Calculated properties

We ran rev-vdW-DF2 on HfZrSnSe6 (space group P312) and found that its shear modulus (Hill average) is 17.19 GPa, its Young's modulus (Hill average) is 43.48 GPa, its elastic constant C11 is 90.44 GPa, its elastic constant C12 is 28.51 GPa, its elastic constant C13 is 13.84 GPa and its elastic constant C33 is 29.89 GPa.
We ran HISS on MnBGe (space group P21/m) (remark: doubtful) and found that its calculated band gap is 1.03 eV.
When cubic perovskite lanthanum gallate is calculated with PBEsol+SOC, the calculated band gap is 3.29 eV. As measured, LaGaO3 (orthorhombic perovskite, Pnma) has a band gap of 4.4 eV.
When ordered Hf0.5Zr1.5MoGe2 (space group Amm2) is calculated with GGA-PBEsol, the volume is 17.3 Å³ per atom.
When CuTaF6 (space group P42/mcm) is calculated with MGGAC, the mean electron mass is 2.68 electron masses.
When WRu8 (space group I4/mmm) is calculated with HSE12s, the calculated band gap is 0.00 eV.
We ran rMS-RPBEl on Ti2Fe3Al (space group P4/mmm) and found that its volume is 12.4 Å³ per atom.
When TaMoCo (space group P3m1) is calculated with mBEEF, the net moment is 0.50 μB per atom.
We ran rVV10 on C6Al2Cl10N2S4 (space group P-1) (at 1 GPa) and found that its lowest optical phonon at the zone centre (negative if imaginary) is 36.37 cm⁻¹.
We ran EAM (force field) on TiAg (space group R-3m) and found that its elastic Debye temperature is 265.8 K.
We ran vdW-DF-C09 on Ge3Bi2Se3Te3 (space group R3m) and found that its density of states within about 0.4 eV of the Fermi level is 0.211 states/eV per atom.
We ran r²SCAN on ordered ZnGe0.5Sn1.5O3 (space group Cm) and found that its hole mass (harmonic mean over directions) is 1.578 m_e.